DFT results

Crystal  Space group  Functional  Remark  ΔHf [eV/atom]
Ge5SiN8  R-3m, #166  PW91  doubtful: it includes the strain energy of another functional's geometry  -0.09
NbReS4  P-6m2, #187  vdW-DF  doubtful: it includes the strain energy of another functional's geometry  -0.78
Ta4NbC5  R-3m, #166  optB88-vdW  doubtful: it includes the strain energy of another functional's geometry  -0.71
Cu3AsSe2S2  Cmm2, #35  PET-MAD-S 1.6 (machine-learned potential)  -  -0.05